Compound; Symmetry; Case; Functional; V/N [Å³ per atom]
ordered ZnSe0.5Te0.5; P3m1, no. 156; -; LAK; 26.9
MgHgS2; R3m; +3% biaxial strain in the (0001) plane; vdW-DF-cx; 25.3